monoclinic LiTlHgTe<sub>2</sub> in No. 12 / r2SCAN+rVV10 / Hg-site V<sub>zz</sub> 42.6 ×10²¹ V/m² / EFG asymmetry parameter η at the Hg site 0.23 / magnitude of C<sub>Q</sub>(Hg) 399 MHz / highest pure quadrupole resonance frequency of mercury 201 MHz
LaInO3 in P63/mmc, holes / r2SCAN+SOC / maximum power factor per unit relaxation time (PF/τ) at 600 K 47 ×10¹⁰ W/(m K² s) / maximum power factor per unit relaxation time (PF/τ) at 900 K 49 ×10¹⁰ W/(m K² s)
orthorhombic KBeP<sub>3</sub>O<sub>9</sub> in No. 19, at 300 K / DFT-r2SCAN / percentage contribution of four-phonon processes to the scattering of heat-carrying phonons 13 / percentage of κ<sub>lat</sub> carried by phonon coherences 33
Fe2IrB in Cmcm, 193Ir Mössbauer spectrum / DFT-r2SCAN / quadrupolar splitting for Ir -0.55 mm/s / Ir-site V<sub>zz</sub> -3.31 ×10²¹ V/m² / EFG asymmetry parameter η at the Ir site 0.65
LaSc<sub>0.5</sub>Lu<sub>0.5</sub>O<sub>3</sub>/LaScO<sub>3</sub> heterojunction, strained to LaSc<sub>0.5</sub>Lu<sub>0.5</sub>O<sub>3</sub> (001) / a dielectric-dependent hybrid+SOC (remark: the hole barrier from the first layer into the second missed its lab check) / barrier height for holes going from LaSc<sub>0.5</sub>Lu<sub>0.5</sub>O<sub>3</sub> to LaScO<sub>3</sub> 0.035 eV
Ag3OsBr2Cl6 in C2/m / r2SCAN+rVV10 / Os-site V<sub>zz</sub> -11.3 ×10²¹ V/m² / EFG asymmetry parameter η at the Os site 0.20 / magnitude of C<sub>Q</sub>(Os) 236 MHz / highest pure quadrupole resonance frequency of osmium 119 MHz
zircon-type LuVO4 in I41/amd, on the r2SCAN structure / G0W0 from r2SCAN / calculated direct band gap 4.90 eV [measured: band gap = 3.8 eV (single crystal)]
orthorhombic Ba<sub>2</sub>Nb<sub>2</sub>O<sub>7</sub> in No. 36, titanium-for-niobium substitution, site 4a at 0 0.44 0.99 / r2SCAN with HSE06 band edges (remark: further charges may be stable) / (2+/−) CTL above the VBM 1.05 eV / (2+/−) CTL below the CBM 3.21 eV